First-principles data

C6H18I2N2 in P21/c / r2SCAN+rVV10 / electron m* at 27° relative to [101]: 0.61 m_0 / electron m* at 11° relative to [10−1]: 0.95 m_0 / effective electron mass in the b direction: 1.9 m_0
Al1 Pt2 Sc2 in C2/c, monoclinic / r2SCAN meta-GGA / Al NQCC (absolute value): 8.01 MHz / highest-frequency Al NQR line: 2.35 MHz
Fe1 Ga1 Ni1 V1 in I-4m2, tetragonal / r2SCAN meta-GGA / ρλ along the worst axis: 14.2 ×10⁻¹⁶ Ω m²
Ba2 Pd2 Zn15 in R-3m, rhombohedral / r2SCAN meta-GGA / 5p orbital population per Ba atom (occupied states): 6.0 / occupied Ba 5p band centre relative to E_F: -13.16 eV / 4d orbital population per Pd atom (occupied states): 9.6 / occupied Pd 4d band centre relative to E_F: -2.93 eV / 3d orbital population per Zn atom (occupied states): 10 / occupied Zn 3d band centre relative to E_F: -7.51 eV
BaRh4As2 in P42/mnm / r2SCAN meta-GGA / width of the hyperbolic region: 0.00 eV / mean interband ε″ (800–2500 nm): 38
Au3 Ba2 Pt1 Sn4 in P-4m2, tetragonal / r2SCAN meta-GGA / imaginary dielectric function ε_2 (interband only) at 0.5 eV: 49 / imaginary dielectric function ε_2 (interband only) at 0.75 eV: 32 / imaginary dielectric function ε_2 (interband only) at 1 eV: 27 / imaginary dielectric function ε_2 (interband only) at 1.25 eV: 25 / imaginary dielectric function ε_2 (interband only) at 1.5 eV: 19 / imaginary dielectric function ε_2 (interband only) at 2 eV: 15
La3Pd4 in R-3 / r2SCAN meta-GGA (remark: metallic, and in good metals electrons carry most of the heat) / bulk/shear modulus ratio: 4.71 / longitudinal sound velocity: 3.41 km s⁻¹ / transverse speed of sound: 1.39 km s⁻¹ / Debye sound velocity v_D: 1.57 km s⁻¹ / Debye temp.: 163 K / lower limit of lattice thermal conductivity: 0.42 W/(m K)
Br8 In3 Na1 Tl4 in R-3m, rhombohedral / r2SCAN+rVV10 shifted to the HSE06 gap / refractive index in the long-wavelength limit: 2.27 / electronic contribution to the dielectric constant: 5.14 / real part of the complex refractive index at 589 nm: 2.55 / static electronic birefringence: 0.003 / Δn at 589 nm: 0.003 / photon energy hν at the 1 per micron onset of direct absorption: 2.12 eV
Cl4 Hg1 Tl2 in Pbam, orthorhombic / r2SCAN+rVV10 / V/N: 28.8 Å³/atom
Ir3 La2 Ni1 Sb4 in P-4m2, tetragonal / r2SCAN meta-GGA / PDOS(E_F) of lanthanum 5d orbitals per eV per atom of La: 0.75 / PDOS(E_F) of lanthanum 4f orbitals per eV per atom of La: 0.13 / PDOS(E_F) of nickel 3d orbitals per eV per atom of Ni: 0.90 / PDOS(E_F) of iridium 5d orbitals per eV per atom of Ir: 0.59 / PDOS(E_F) of antimony 5s orbitals per eV per atom of Sb: 0.058 / PDOS(E_F) of antimony 5p orbitals per eV per atom of Sb: 0.31
cobalt metastannate in R-3, rhombohedral / r2SCAN+U / ΔE_hull: 26 meV/atom / mass density: 6.56 g cm⁻³ / spin-orbit-corrected formation energy per atom: -1.643 eV atom⁻¹
Co4 Fe1 Ti5 in P4/mmm, tetragonal / r2SCAN meta-GGA / imaginary dielectric function ε_2 (interband only) at 3 eV: 27 / imaginary dielectric function ε_2 (interband only) at 5 eV: 9.6
Cu1 Rh2 Sr4 Zn1 in P-6m2, hexagonal / r2SCAN+rVV10 / elastic constant C11: 71.4 GPa / elastic constant C12: 35.0 GPa / elastic constant C13: 9.5 GPa / elastic constant C33: 35.6 GPa / elastic constant C44: 3.8 GPa
Tl4CePm3S8 in R-3m / r2SCAN+rVV10 / NN Pm–S separation: 2.83 Å / NN Ce–S separation: 2.85 Å / NN Tl–S separation: 3.22 Å
Ag1 Cs1 F5 Ni1 in Imma, orthorhombic / r2SCAN+U / V/N: 16.7 Å³/atom
C20H8CoN6S8 in P-1, triclinic / r2SCAN+rVV10 / electron effective mass at 10° from the b axis: 6.4 m_0 / electron m* at 14° relative to [10−1]: 14 m_0 / electron m* at 25° relative to [1−11]: 41 m_0
Cu2RhF6 in Pnnm / r2SCAN meta-GGA / V/N: 12.8 Å³/atom
Br1 I7 Sn4 in P3m1, trigonal / r2SCAN+rVV10 shifted to the HSE06 gap / refractive index in the long-wavelength limit: 2.59 / electronic contribution to the dielectric constant: 6.73 / real part of the complex refractive index at 589 nm: 2.87 / static electronic birefringence: 0.065 / Δn at 589 nm: 0.094 / photon energy hν at the 1 per micron onset of direct absorption: 2.62 eV
Mn3 V5 in P4/mmm, tetragonal / r2SCAN meta-GGA / CIE 1976 lightness: 79 / colour parameter a*: 0.00 / b*: 1 / chroma C*: 1
Pd4 Pt1 W1 in P2/m, monoclinic / r2SCAN meta-GGA / reflectivity at 450 nm: 67 % / reflectivity at 550 nm: 67 % / reflectivity at 633 nm: 68 % / reflectivity at 650 nm: 68 %
Ga1 Mn3 Ti2 in P63/mmc, hexagonal / r2SCAN meta-GGA / 3d orbital population per Ti atom (occupied states): 2.9 / occupied Ti 3d band centre relative to E_F: -1.33 eV / 3d orbital population per Mn atom (occupied states): 5.7 / occupied Mn 3d band centre relative to E_F: -2.76 eV / 4s orbital population per Ga atom (occupied states): 1.3 / occupied Ga 4s band centre relative to E_F: -7.29 eV
Ca1 Co1 Ga1 Zn2 in P4/mmm, tetragonal / r2SCAN meta-GGA / mean atoms-in-molecules (AIM) charge on Ca: 1.41 e / mean atoms-in-molecules (AIM) charge on Co: -0.72 e / mean atoms-in-molecules (AIM) charge on Zn: -0.21 e / mean atoms-in-molecules (AIM) charge on Ga: -0.26 e
Mn2 Na2 Se6 Si1 in C2/m, monoclinic / r2SCAN meta-GGA / magnetization M: 0.73 Bohr magnetons per atom
Cl6 Li1 Na1 Te1 in P-31c, trigonal / r2SCAN+rVV10 / electron effective mass: 6.50 m_0
Er2Zn17 in R-3m / r2SCAN meta-GGA / absorption cross section per particle volume (C_abs/V) for a small sphere immersed in water, 400 to 700 nm: 8.7 μm²/μm³ / absorption cross section per particle volume (C_abs/V) for a small sphere immersed in water, 700 to 1350 nm: 4.3 μm²/μm³
AgPdIO6 in P-31c / r2SCAN meta-GGA / calculated energy gap: 1.05 eV
RbLi6OsO6 in R-3m / r2SCAN meta-GGA / largest spin magnetic moment in an atom-centered sphere: 1.47 μB
F8 Li2 Sr1 Th1 in I-4, tetragonal / HSE06 hybrid DFT / calculated energy gap: 9.75 eV
Cu1 F6 K1 Ru1 in C2, monoclinic / r2SCAN meta-GGA / Cu NQCC (absolute value): 91.4 MHz / highest-frequency Cu NQR line: 45.7 MHz / electric field gradient (EFG) V_zz at ruthenium nuclei: -19.3 ×10²¹ V/m² / asymmetry parameter of the electric field gradient at Ru: 0.10 / Ru NQCC (absolute value): 214 MHz / highest-frequency Ru NQR line: 64.2 MHz
C16H16N2O in P-1, triclinic / HSE06 hybrid DFT / calculated energy gap: 2.99 eV
Sc6FeCo5 in Immm / r2SCAN meta-GGA / PDOS(E_F) of scandium 3d orbitals per eV per atom of Sc: 0.25 / PDOS(E_F) of iron 3d orbitals per eV per atom of Fe: 0.31 / PDOS(E_F) of cobalt 3d orbitals per eV per atom of Co: 0.13
Sc2 Zn6 Zr1 in P6/mmm, hexagonal / r2SCAN meta-GGA / shear modulus μ: 65.0 GPa / Young's modulus: 159 GPa / Poisson's coefficient ν: 0.22 / mass density: 6.20 g cm⁻³ / bulk modulus: 93.0 GPa / universal anisotropy: 0.23